First-principles data

TaMo in I4/mmm, Nb substituting for Ta (8-fold site), 1 in 16
functional: HSE12s
electronic density of states near the Fermi level (within about 0.4 eV): 0.560 states/eV per atom

tetragonal Mg-Pt-Ga compound MgPt6Ga in P4/mmm, Al substitutional on Pt (next to 4 Mg and 8 Pt), on 1 of 24 sublattice sites
functional: HSE06
electronic density of states near the Fermi level (within about 0.4 eV): 0.484 states/eV per atom

tetragonal YB2C2 in P4/mbm, neutral B self-interstitial, 40-atom host supercell
functional: PBEsol
electronic density of states near the Fermi level (within about 0.4 eV): 0.148 states/eV per atom

tetragonal Mg-La-Co compound MgLa2Co2 in P4/mbm, Rh substitutional on Co, on 1 of 12 sublattice sites
functional: optB88-vdW
electronic density of states near the Fermi level (within about 0.4 eV): 1.261 states/eV per atom
spin polarisation in the vicinity of the Fermi level: -35.40 %
net spin magnetisation per cell: 5.212 μ_B
maximum site-projected spin moment: 0.792 μ_B

rhombohedral Ta-Nb-Pd compound Ta3Nb3Pd2 in R32
functional: optB88-vdW
electronic density of states near the Fermi level (within about 0.4 eV): 1.066 states/eV per atom

trigonal TiSi3TaC5 in P3m1, neutral vacant Ti site, 40-atom host supercell
functional: LDA
electronic density of states near the Fermi level (within about 0.4 eV): 0.216 states/eV per atom

Pd7Cu3 in C2/m, neutral O interstitial, 30-atom cell
functional: SOGGA
electronic density of states near the Fermi level (within about 0.4 eV): 1.076 states/eV per atom

monoclinic Ti-Sn compound Ti5Sn2 in C2/m, neutral vacant Ti site (site 3 of 3), 28-atom host supercell
functional: PBEsol
electronic density of states near the Fermi level (within about 0.4 eV): 1.183 states/eV per atom

tetragonal lanthanum iridium copper arsenide (La2Ir4CuAs3) in P-4m2, neutral As-on-Ir antisite (site 2 of 3), 40-atom host supercell
functional: PBEsol
electronic density of states near the Fermi level (within about 0.4 eV): 0.442 states/eV per atom

rhombohedral iridium sulfide (Ir3S8) in R-3, As substitutional on S (3-fold site), on 1 of 24 sublattice sites
functional: r2SCAN+SOC
electronic density of states near the Fermi level (within about 0.4 eV): 0.209 states/eV per atom

tetragonal Mg-Pt-Al compound MgPt2Al in I4/mmm, neutral vacant Pt site, 32-atom host supercell
functional: LAK
electronic density of states near the Fermi level (within about 0.4 eV): 0.280 states/eV per atom

orthorhombic tantalum niobium tungsten selenide (Ta2NbWSe8) in Pmm2, P substitutional on Se (next to 1 Ta and 2 W), on 1 of 16 sublattice sites
functional: r2SCAN+rVV10
electronic density of states near the Fermi level (within about 0.4 eV): 0.510 states/eV per atom

Mg4IrPtSi2 in P-6m2
functional: rSCAN
electronic density of states near the Fermi level (within about 0.4 eV): 0.169 states/eV per atom

Co2Ni2Ge3Si5 in Cm, Fe substituting for Co (next to 4 Ge and 4 Si), 25% Fe
functional: r²SCAN
electronic density of states near the Fermi level (within about 0.4 eV): 0.277 states/eV per atom

Sc3Cu3SiGe2 in P31m, Au substituting for Cu, 1 in 9
functional: r²SCAN
electronic density of states near the Fermi level (within about 0.4 eV): 0.207 states/eV per atom

orthorhombic BaSr2Au3Zn6Ga3 in Fmm2
functional: PBEsol
electronic density of states near the Fermi level (within about 0.4 eV): 0.476 states/eV per atom
energy of mixing ΔE_mix (reference states: BaAuZn2Ga and SrAuZn2Ga, both in space group I4mm): 1.437 meV/atom

monoclinic TiNb2Si5Ge in C2
functional: r²SCAN
electronic density of states near the Fermi level (within about 0.4 eV): 0.274 states/eV per atom
shear modulus (VRH average): 139.1 GPa
E_Hill: 327.1 GPa
energy of mixing ΔE_mix (reference states: TiNb2Ge6 and TiNb2Si6, both in space group C222): 10.84 meV/atom
Poisson's ratio (Hill): 0.175
longitudinal wave speed cL in a polycrystal: 7.924 km/s

Ge3SiC in C2/m, B substituting for C, 1 in 6
functional: GFN1-xTB (tight binding)
electronic density of states near the Fermi level (within about 0.4 eV): 0.148 states/eV per atom

BaRuSbO6 in P312, neutral O vacancy, 27-atom cell
functional: PBEsol
electronic density of states near the Fermi level (within about 0.4 eV): 0.269 states/eV per atom
spin polarisation in the vicinity of the Fermi level: -44.93 %
net spin magnetisation per cell: 7.004 μ_B
maximum site-projected spin moment: 1.762 μ_B

La2CoGe2 in C2/m, neutral Co-on-Ge antisite (9-fold site), 30-atom cell
functional: r2SCAN+rVV10
electronic density of states near the Fermi level (within about 0.4 eV): 0.664 states/eV per atom
spin polarisation in the vicinity of the Fermi level: -30.34 %
net spin magnetisation per cell: 5.731 μ_B
maximum site-projected spin moment: 1.573 μ_B

tetragonal hafnium nickel antimonide (HfNi6Sb) in P4/mmm
functional: HISS
electronic density of states near the Fermi level (within about 0.4 eV): 0.324 states/eV per atom

rock-salt HfN in Fm-3m
functional: r²SCAN
electronic density of states near the Fermi level (within about 0.4 eV): 0.294 states/eV per atom

Y5Hf3As8 in R-3m, P substituting for As (next to 3 Hf and 3 Y), 1 in 16
functional: r²SCAN
electronic density of states near the Fermi level (within about 0.4 eV): 0.299 states/eV per atom

rhombohedral platinum telluride (Pt2Te3) in R-3m, Sb substitutional on Pt (next to 3 Pt and 3 Te), on 1 of 16 sublattice sites
functional: HSE06+D3(BJ)
electronic density of states near the Fermi level (within about 0.4 eV): 0.273 states/eV per atom

monoclinic NbWS3Te in Pm, neutral vacant W site, 36-atom host supercell
functional: HSE06+D3(BJ)
electronic density of states near the Fermi level (within about 0.4 eV): 0.319 states/eV per atom

Y2GaSi2 in P4/mbm
functional: HISS
electronic density of states near the Fermi level (within about 0.4 eV): 0.280 states/eV per atom

monoclinic BaSbP2 in C2/m
functional: PBEsol
electronic density of states near the Fermi level (within about 0.4 eV): 0.152 states/eV per atom

Ni3Sn2 in C2/m, Al substituting for Sn (6-fold site), 1 in 12
functional: PBEsol
electronic density of states near the Fermi level (within about 0.4 eV): 0.556 states/eV per atom

orthorhombic Sc-Zn-In compound Sc2Zn3In3 in Pmmm
functional: r2SCAN+SOC
electronic density of states near the Fermi level (within about 0.4 eV): 0.449 states/eV per atom

Ti4AuC2Sb in P-6m2, neutral Au-on-Sb antisite, 32-atom cell
functional: HSE06
electronic density of states near the Fermi level (within about 0.4 eV): 0.452 states/eV per atom

TaNbW2 in F-43m, Zr substituting for Ta, 12.5% Zr
functional: PBEsol
electronic density of states near the Fermi level (within about 0.4 eV): 0.724 states/eV per atom

rhombohedral vanadium aluminum gallium nitride (V12AlGaN2) in R-3
functional: PBEsol
electronic density of states near the Fermi level (within about 0.4 eV): 0.977 states/eV per atom
energy of mixing ΔE_mix (reference states: V6GaN and V6AlN, both in space group R-3): -0.790 meV/atom